an O vacancy near the interface of amorphous HfO2 on amorphous In3GaZn2O8, 0.5 Å into the amorphous In3GaZn2O8 from interface 1, total charge +2, reaction: H in the O vacancy + H on a nearby anion → the vacancy + H2 by HISS (remark: one path at one site in one model; not checked against measurements) -> reverse activation energy 0.18 eV
Si dangling bond bonded to two O atoms and one Si atom near the interface between SiO2 and Si(001) in model 2, 0.9 Å into the amorphous SiO2 from interface 1, total charge 0, reaction: Si• + H2 → Si-H + H by RPBE (remark: one path at one site in one model; the end is hardly a minimum; the same calculation in HSE06 missed its lab check) -> reverse activation energy 0.02 eV, EFS − EIS 1.02 eV
silicon dangling bond with two Si neighbors and one O neighbor, near the interface of a HfO2/SiO2 bilayer on Si(001), 0.6 Å into the Si from interface 1, the upper (001) face of Si against SiO2, total charge 0, reaction: Si• + HF → Si-F + H by HISS (remark: one path at one site in one model; the released atom ends up bonded, not free; not checked against measurements) -> reverse activation energy 1.87 eV
nitrogen vacancy (V_N) in the vicinity of the Al2O3/Al0.25Ga0.75N(0001) interface, 4.0 Å into the Al0.25Ga0.75N from interface 1, the Ga face, (0001), of Al0.25Ga0.75N against Al2O3, total charge +2, reaction: H in the N vacancy → the vacancy + H on a nearby anion by HISS (remark: one path at one site in one model; the products have a lower arrangement; not checked against measurements) -> reverse activation energy 0.91 eV, EFS − EIS 1.69 eV
Si dangling bond with back-bonds to two Si and one O near the interface between SiO2 and Si0.75Ge0.25(001) pseudomorphic to Si, 0.7 Å into the Si0.75Ge0.25 from interface 2, total charge 0, reaction: Si-H → H in one of that atom's back bonds by DFT (r2SCAN) (remark: one path at one site in one model; the end is hardly a minimum; the same calculation in HSE06 missed its lab check) -> reverse activation energy 0.01 eV, EFS − EIS 1.84 eV
otherwise clean AlN(10-10) surface, reaction In(CH3)3(g) + NH2* → NH(In(CH3)2)* + CH4(g) (exchange with a surface group; the two bonds swap partners) at a surface Al atom, a neighbouring N bears H, 1.23 nm² cell by RPBE//r²SCAN+rVV10 (remark: not checked against measurements; other bonds change too; the reference surface relaxed to a lower form; the surface rearranged as it relaxed) -> reverse barrier from the adsorbed products 1.48 eV
O vacancy in the interfacial region of orthorhombic Hf0.5Zr0.5O2(100) on amorphous SiO2, 5.0 Å into the amorphous SiO2 from interface 1, total charge 0, reaction: Si-Si + H2O → Si-OH + H-Si by r²SCAN+rVV10 (remark: one path at one site in one model; may include a change elsewhere in the stack; the products have a lower arrangement; not checked against measurements) -> reverse activation energy 2.52 eV
otherwise H-terminated 4H-SiC(0001) with bilayer steps, reaction CH3* + H* → CH4(g) (recombinative desorption) at two neighbouring atoms of a step's edge (C-CH3 and C-H), 2.62 nm² cell by RPBE//r²SCAN+rVV10 (remark: r2SCAN+rVV10 missed its lab check on barriers; a higher saddle may lie on the way; a spin crossing wasn't calculated; its electronic state is in doubt; the saddle covers only part of the step) -> reverse barrier from the adsorbed products 0.87 eV
low-cristobalite SiO2(101) carrying 4.9 single silanol (≡Si–OH) sites per nm², etch step (*O)3Zr(OH) + HCl(g) → (*O)3ZrCl + H2O(g) (HCl replacing OH; Zr in place of the reacting Si atom), 1.63 nm² cell by HSE06-D3(BJ)//r²SCAN+rVV10 (remark: r2SCAN+rVV10 missed its lab check on barriers; a higher saddle may lie on the way; the saddle covers only a later part of the step; the saddle covers only part of the step; the saddle may be that of another motion) -> reverse barrier from the adsorbed products 0.09 eV
regular hafnium-oxygen bond near the interface of amorphous HfO2 on amorphous InGa3Zn2O8, 3.0 Å into the amorphous HfO2 from interface 1, total charge 0, reaction: Hf-O + H2 → Hf-H + H-O by hybrid DFT (HSE06) (remark: one path at one site in one model; the products have a lower arrangement; not checked against measurements) -> reverse activation energy 0.33 eV
hydroxylated monoclinic ZrO2(-111) with 4.5×10¹⁴ cm⁻² bridging OH groups, reaction O-H* + SiH2(NEt2)2 → O-SiH2(NEt2)* + HNEt2 (first ligand exchange), 1.33 nm² cell by RPBE//r²SCAN+rVV10 (remark: r2SCAN+rVV10 missed its lab check on barriers; a higher saddle may lie on the way; the by-product is still bonded) -> reverse barrier from the adsorbed products 0.09 eV
a Si dangling bond (backed by two C and one N) near the interface of nitrided SiO2 on 4H-SiC(11-20), 0.6 Å into the 4H-SiC from interface 1, total charge +1, reaction: among the atoms of Si-H, a step that forms C-H by DFT (r2SCAN) (remark: one path at one site in one model; a more direct path may be much lower; the end is hardly a minimum; the end differs between HSE06 and r2SCAN; the same calculation in HSE06 missed its lab check) -> reverse activation energy 0.01 eV
•Ge≡Ge3 defect near the GeO2/Ge(001) interface, 0.9 Å into the Ge from interface 1, total charge +1, reaction: Ge-H + H in a bond of the channel → bare Ge + H2 by hybrid DFT (HSE06) (remark: one path at one site in one model; an end point may not be fully relaxed; more than one step, with one saddle converged; the path dips below its end; not checked against measurements) -> reverse activation energy 0.83 eV
H/Si(001)-(2×1), H-covered everywhere but the reaction site, reaction SiH2CH3* + H* → SiH2* + CH4(g) (elimination from an adsorbed fragment; the group's CH3 leaves with the other site's H) at the two atoms of one dimer (Ge-SiH2CH3 and Ge-H), 2.36 nm² cell by r²SCAN+rVV10 (remark: not checked against measurements; the path's product lies well above the lowest) -> reverse barrier from the adsorbed products 0.83 eV
near-interface V_O, amorphous SiO2 on 1L MoS2, 2.5 Å into the amorphous SiO2 from interface 1, total charge 0, reaction: Si-Si + H2O → Si-OH + H-Si by r²SCAN+rVV10 (remark: one path at one site in one model; not checked against measurements) -> reverse activation energy 3.36 eV
N(Si)2 dangling-bond defect near the Si(001)/Si4O5N2 interface, 4.6 Å into the amorphous Si4O5N2 from interface 2, total charge 0, reaction: N-H + H′2 → N-H′ + HH′ by RPBE (remark: one path at one site in one model; not checked against measurements) -> reverse activation energy 2.94 eV
•Si≡Si3 defect near the HfO2/Si(001) interface, 0.6 Å into the Si from interface 1, the upper (001) face of Si against HfO2, total charge 0, reaction: Si-H → bare Si + H in a nearby bond by hybrid DFT (HSE06) (remark: one path at one site in one model; the products have a lower arrangement; this method missed its lab check) -> reverse activation energy 0.57 eV, EFS − EIS 1.83 eV
β-phase Si3N4(0001) with surface group densities of 6.0 nm⁻² (NH2) and 6.0 nm⁻² (NH), reaction N-H* + SiMe3(NEt2) → N-SiMe3* + HNEt2 (first ligand exchange), 1.50 nm² cell by RPBE//r²SCAN+rVV10 (remark: r2SCAN+rVV10 missed its lab check on barriers; a higher saddle may lie on the way; the by-product is still bonded) -> reverse barrier from the adsorbed products -0.07 eV
otherwise clean Si(001)-2×1 with its in-plane lattice constant strained by −1.5%, reaction SiH2* → SiH* + H* (decomposition of an adsorbed fragment; the group's H moves to a surface Si atom that is bonded to its site) bridging neighbouring atoms of two dimers in one row (Si and Si), 2.29 nm² cell by HSE06-D3(BJ)//r²SCAN+rVV10 (remark: r2SCAN+rVV10 missed its lab check on barriers; a spin crossing wasn't calculated; a state with two lone dangling bonds may have a lower, spin-polarized form; its electronic state is in doubt) -> reverse activation energy 0.95 eV
adsorbate-free Si(001)-(2×1), reaction BH3(g) → BH2* + H* (dissociative adsorption; BH2 goes to the Sb atom and H to the Si atom) at the two atoms of one dimer (bare Si and bare Sb), 2.36 nm² cell by rev-vdW-DF2//r²SCAN+rVV10 (remark: r2SCAN+rVV10 missed its lab check on barriers; a higher saddle may lie on the way; other bonds change too) -> reverse activation energy 0.81 eV
•Si≡C3 defect near the Al2O3/4H-SiC(0001) interface, 0.9 Å into the 4H-SiC from interface 1, the Si face, (0001), of 4H-SiC against Al2O3, total charge +1, reaction: Si-H + H on an anion → bare Si + H2 by HISS (remark: one path at one site in one model; the end was held apart, and is no minimum; the H2 is bound to the site; a doubtful saddle; no saddle lies above both ends; the same calculation in HSE06 missed its lab check) -> reverse activation energy 0.00 eV
GaAs(110), with one OH on each top Ga and one H on each top As, etch step *Ga + *AsH2 + HCl(g) → *Ga-Cl + AsH3(g) (HCl turning AsH2 into AsH3; once the site has reacted with 1 HCl), 1.35 nm² cell by r²SCAN+rVV10 (remark: not checked against measurements; a barrierless path may exist; a higher saddle may lie on the way; a lower path may exist; a surface atom is also pulled from its site; the saddle covers only a later part of the step; the saddle covers only part of the step; the surface is metastable, as it has a lower form) -> reverse barrier from the adsorbed products 0.12 eV
nitrogen vacancy (V_N) in the vicinity of the Al2O3/GaN(0001) interface, 0.9 Å into the GaN from interface 2, the N face, (000-1), of GaN against Al2O3, total charge +2, reaction: H in the N vacancy → the vacancy + H on a nearby anion by HISS (remark: one path at one site in one model; the products have a lower arrangement; not checked against measurements) -> reverse activation energy 0.46 eV, EFS − EIS 1.71 eV
N dangling bond (backed by three Si) near the interface of Si3N4 on Si(111), 5.2 Å into the amorphous Si3N4 from interface 1, total charge 0, reaction: N• + H2 → N-H + H by RPBE (remark: one path at one site in one model; not checked against measurements) -> reverse activation energy 0.00 eV